DFT results

Compound; Space group; Case; Theory; Result
Al₄TeSeS₂; P3m1; -; GW (G0W0 from PBE); calculated min. direct gap 2.271 eV
Fe₄C₂AsCl; P6̄m2; -; SevenNet-0 (machine-learned potential); cell volume per atom 11.6 Å3/atom
Zn₅S₃Se₂; R3m; applied [0001]–[11̄00] shear of +3%; DFT-PBEsol; "nearest-neighbor distance averaged over all atoms 2.343 Å; smallest first-neighbour distance of selenium 2.399 Å; longest Se bond length in the first coordination shell 2.441 Å"
SnGeSi₂O₈; C2; (001)-plane biaxial strain: +2.4%; DFT-PBEsol; average electron effective mass 0.62 m_e